A primary knock-on oxygen atom in silicon dioxide (α-quartz phase, primary knock-on atom with 2 bonds to Si, 180 atoms, T = 0 K, initial velocity along [-0.37 -0.63 1 -0.83] at 23° to one of its bond vectors, aimed 0.6 Å off the Si atom 1.5 Å ahead) was studied in r2SCAN molecular dynamics (remark: this method missed its lab check in oxides; the damage lies in a narrow window, as a stronger kick left none), where its threshold displacement energy (for any lasting damage) equals 34.2 eV and its threshold displacement energy (for a Frenkel pair, not necessarily of the struck atom) equals 41.0 eV.
Within r2SCAN molecular dynamics, a recoiling As atom in GaAs (F-43m) (bonded to 4 Ga, 144-atom cell at 0 K, kicked about 3° off [100], 52° from pointing at a bonded neighbour, on a line that passes 1.9 Å from the Ga atom 4.3 Å ahead) (remark: not checked against measurements) is found to have a threshold displacement energy (for any lasting damage) of 12.5 eV and a threshold displacement energy (for a Frenkel pair, not necessarily of the struck atom) of 12.5 eV.
Within r2SCAN molecular dynamics, a primary knock-on nitrogen atom in silicon nitride (182-atom β-Si$_3$N$_4$ cell at 0 K, struck atom outside the threefold axes with 3 bonds to Si, momentum directed along [0.21 -0.78 0.57 1], 27° from the direction of a bonded neighbour, Si atom at forward distance 1.5 Å and lateral offset 0.8 Å) (remark: not checked against measurements) is found to have a threshold displacement energy (for any lasting damage) of 23.7 eV and a threshold displacement energy (for a Frenkel pair, not necessarily of the struck atom) of 23.7 eV.
A recoiling Si atom in Si (Fd-3m) (bonded to 4 Si, 144-atom cell at 0 K, kicked about 3° off [110], 37° from pointing at a bonded neighbour, on a line that passes 0.2 Å from the Si atom 3.8 Å ahead) was studied in r2SCAN molecular dynamics (remark: not checked against measurements; may be too low, as the damage wasn't relaxed), where its threshold displacement energy (for any lasting damage) equals 13.7 eV and its threshold displacement energy (for a Frenkel pair, not necessarily of the struck atom) equals 13.7 eV.